DFT results

InCoSb in F-43m; SevenNet-0 (machine-learned potential); shear modulus (Hill average): 22.78 GPa; Young's modulus (Hill average): 63.68 GPa; elastic constant C11: 144.5 GPa; elastic constant C12: 83.95 GPa; elastic constant C44: 18.80 GPa; Poisson's ratio (Hill average): 0.398
Cd3Hg3Se5Te in P3m1; DFT (PBEsol); shear modulus (Hill average): 14.29 GPa; Young's modulus (Hill average): 39.12 GPa; elastic constant C11: 73.82 GPa; elastic constant C12: 40.60 GPa; elastic constant C13: 35.18 GPa; elastic constant C33: 77.86 GPa
hexagonal InNi₅ in P6̄2m; MACE-MPA-0 (machine-learned potential); shear modulus (Hill average): 60.22 GPa; Young's modulus (Hill average): 159.7 GPa; elastic constant C11: 219.9 GPa; elastic constant C12: 113.5 GPa; elastic constant C13: 108.4 GPa; elastic constant C33: 283.8 GPa
rhombohedral MnAgF₆ in R3̄; SevenNet-l3i5 (machine-learned potential); shear modulus (Hill average): 11.23 GPa; Young's modulus (Hill average): 28.89 GPa; elastic constant C11: 31.77 GPa; elastic constant C12: 9.74 GPa; elastic constant C13: 20.79 GPa; elastic constant C33: 52.65 GPa
tetragonal In₅Al₂Sb₇ in I4̄m2; PET-OMat-S (machine-learned potential); shear modulus (Hill average): 19.62 GPa; Young's modulus (Hill average): 50.69 GPa; elastic constant C11: 69.67 GPa; elastic constant C12: 19.68 GPa; elastic constant C13: 31.81 GPa; elastic constant C33: 59.76 GPa
tetragonal La₂Cu₄P₃ in I4̄m2, constrained to the La₂Pd₄P₃ lattice; MACE-MPA-0 (machine-learned potential); shear modulus (Hill average): 17.94 GPa; Young's modulus (Hill average): 49.08 GPa; elastic constant C11: 111.6 GPa; elastic constant C12: 35.10 GPa; elastic constant C13: 30.90 GPa; elastic constant C33: 144.2 GPa
rhombohedral Ba₄IrS₆ in R3̄c; MACE-MPA-0 (machine-learned potential); shear modulus (Hill average): 20.18 GPa; Young's modulus (Hill average): 50.97 GPa; elastic constant C11: 60.24 GPa; elastic constant C12: 21.71 GPa; elastic constant C13: 19.80 GPa; elastic constant C33: 81.05 GPa
triclinic Mg₂CdAs₂O₈ in P1̄; PET-OMat-S (machine-learned potential); shear modulus (Hill average): 32.25 GPa; Young's modulus (Hill average): 83.56 GPa; Poisson's ratio (Hill average): 0.295; longitudinal speed of sound in a polycrystal: 5.173 km/s; transverse speed of sound in a polycrystal: 2.787 km/s; elastic Debye temperature: 389.0 K
Ni2Fe in P2/m; MACE-MPA-0 (machine-learned potential); shear modulus (Hill average): 89.96 GPa; Young's modulus (Hill average): 233.1 GPa; Poisson's ratio (Hill average): 0.296; longitudinal speed of sound in a polycrystal: 6.040 km/s; transverse speed of sound in a polycrystal: 3.252 km/s; elastic Debye temperature: 482.1 K
monoclinic Ba₂Zn₂Sn in C2/c; PET-OMAD-S (machine-learned potential); shear modulus (Hill average): 15.01 GPa; Young's modulus (Hill average): 39.03 GPa; Poisson's ratio (Hill average): 0.300; longitudinal speed of sound in a polycrystal: 2.964 km/s; transverse speed of sound in a polycrystal: 1.584 km/s; elastic Debye temperature: 171.3 K
orthorhombic Pb₄N₂Se in Cmcm; PET-OMat-S (machine-learned potential); shear modulus (Hill average): 21.69 GPa; Young's modulus (Hill average): 56.62 GPa; Poisson's ratio (Hill average): 0.305; longitudinal speed of sound in a polycrystal: 2.848 km/s; transverse speed of sound in a polycrystal: 1.507 km/s; elastic Debye temperature: 175.7 K
cubic Rh₇Cd in Fm3̄m; GFN1-xTB (tight binding); shear modulus (Hill average): 89.23 GPa; Young's modulus (Hill average): 229.9 GPa; elastic constant C11: 262.2 GPa; elastic constant C12: 140.3 GPa; elastic constant C44: 115.2 GPa; Poisson's ratio (Hill average): 0.288